A vacant Se site (VSe) in ordered Mg$_{0.4}$Zn$_{0.6}$Se$_{0.2}$S$_{0.8}$ in I$\bar{4}$m2, #119 (at the chemical potential limit most favorable to the defect) was studied in r²SCAN with HSE06 band edges (remark: further charges may be stable), where its formation energy ΔE$_f$ with the Fermi level at the center of the bandgap equals 2.45 eV. Within r²SCAN+rVV10 with HSE06 band edges, Mg on Al's site in chalcopyrite InAlAs2 in I-42d (in the growth that favours it most) is found to have a charge-state 0 formation energy (E$_F$ at the VB maximum) of 1.20 eV and a charge-state -1 formation energy (E$_F$ at the VB maximum) of 1.24 eV. Within r2SCAN, the Ir$_4$Fe(101) surface in I4/m, #87 (Ir-terminated, with Ir, Ir and Ir beneath) is found to have a workfunction of 5.2 eV. Within r²SCAN with HSE06 band edges, Cl on O's site in ZnV2O6 in Pbcn (site 8d at 0.08 0.12 0.6) is found to have a ZPL (h⁺ capture at q = 0) of 2.42 eV, a d$_{FC}$ (hole capture, initial charge state 0) of 0.60 eV, an average vibrational quantum for hole capture by a center of charge 0 of 75 meV, a Huang–Rhys factor (lower bound) for hole capture in the 0 charge state of 8.0, a classical NMP hole-capture barrier (initial charge state 0) of 1.39 eV and a PL peak position for radiative hole capture by the 0 charge state of 1.82 eV. Within r2SCAN, the Zn$_4$MgY$_3$(0001) surface in R$\bar{3}$m, #166 (Zn-terminated, with Y beneath) is found to have a workfunction of 3.8 eV. Within r²SCAN+rVV10 with HSE06 band edges, Sb substituting for Sn (SbSn) in stannite-type SnHgCu$_2$Te$_4$ (at the chemical potential limit most favorable to the defect) is found to have a formation energy ΔE$_f$ with the Fermi level at the center of the bandgap of 0.64 eV. Ta substituting for Hf adjacent to Al substituting for Hf (TaHf–AlHf) in baddeleyite-type HfO$_2$ was studied in HSE06, where its E$_b$ (Al$_{Hf}^{×}$ + Ta$_{Hf}^{•}$ → (Al$_{Hf}$-Ta$_{Hf}$)$^{•}$, positive = bound) equals 0.19 eV, its E$_b$ (Al$_{Hf}$′ + Ta$_{Hf}^{•}$ → (Al$_{Hf}$-Ta$_{Hf}$)$^{×}$, positive = bound) equals 0.41 eV, its E$_b$ (Al$_{Hf}$′ + Ta$_{Hf}^{×}$ → (Al$_{Hf}$-Ta$_{Hf}$)′, positive = bound) equals 0.12 eV and its E$_b$ (Al$_{Hf}$′ + Ta$_{Hf}$′ → (Al$_{Hf}$-Ta$_{Hf}$)′′, positive = bound) equals -0.08 eV. Within r²SCAN with HSE06 band edges, a vacant O site (VO) in Cu$_2$La$_2$O$_2$TeS in P4mm, #99 (at the chemical potential limit most favorable to the defect) (remark: further charges may be stable) is found to have a formation energy ΔE$_f$ with the Fermi level at the center of the bandgap of 2.83 eV.